Simulation summary

Formula  System  Theory  Remark  Result
β-Si3N4(0001) with 6.0 NH2 and 6.0 NH per nm²  reaction N-H* + SiH3(NMe2) → N-SiH3* + HNMe2 (first ligand exchange), 1.50 nm² cell  r2SCAN+rVV10  -  H-N distance at the transition state (a bond that the reaction forms) 1.23 Å; Si-N distance at the transition state (a bond that the reaction forms) 2.03 Å; N-H distance at the transition state (a bond that the reaction breaks) 1.35 Å; Si-N distance at the transition state (a bond that the reaction breaks) 1.90 Å; lower bound on the transition state's imaginary frequency 1189 cm-1
pristine TiN(100)  reaction C6H6 → C6H5* + H* (by C-H scission, with the H going to the surface's N), cell footprint 1.16 nm²  r2SCAN+rVV10  its electronic state is in doubt  H-N distance at the transition state (a bond that the reaction forms) 1.25 Å; C-H distance at the transition state (a bond that the reaction breaks) 1.50 Å; lower bound on the transition state's imaginary frequency 1109 cm-1
α-cristobalite SiO2(101) with 4.9 single silanols per nm²  reaction O-H* + SiH3(NMe2) → O-SiH3* + HNMe2 (first ligand exchange), 1.63 nm² cell  r2SCAN+rVV10  -  H-N distance at the transition state (a bond that the reaction forms) 1.05 Å; Si-O distance at the transition state (a bond that the reaction forms) 2.61 Å; O-H distance at the transition state (a bond that the reaction breaks) 1.77 Å; Si-N distance at the transition state (a bond that the reaction breaks) 1.84 Å
hydroxylated α-Al2O3(0001), with 5.1 terminal OH and 5.1 bridging OH per nm²  reaction O-H* + SiMe3(NMe2) → O-SiMe3* + HNMe2 (first ligand exchange), cell cross-section 1.37 nm² parallel to the surface  r2SCAN+rVV10  -  H-N distance at the transition state (a bond that the reaction forms) 1.12 Å; Si-O distance at the transition state (a bond that the reaction forms) 2.33 Å; O-H distance at the transition state (a bond that the reaction breaks) 1.42 Å; Si-N distance at the transition state (a bond that the reaction breaks) 1.87 Å; lower bound on the transition state's imaginary frequency 205 cm-1
aminated monoclinic HfO2(001), with 3.8 bridging NH2 and 3.8 bridging OH per nm²  reaction N-H* + Hf(NMe2)4 → N-Hf(NMe2)3* + HNMe2 (first ligand exchange), cell cross-section 1.06 nm² parallel to the surface  r2SCAN+rVV10  -  H-N distance at the transition state (a bond that the reaction forms) 1.35 Å; Hf-N distance at the transition state (a bond that the reaction forms) 2.39 Å; N-H distance at the transition state (a bond that the reaction breaks) 1.25 Å; Hf-N distance at the transition state (a bond that the reaction breaks) 2.21 Å; lower bound on the transition state's imaginary frequency 982 cm-1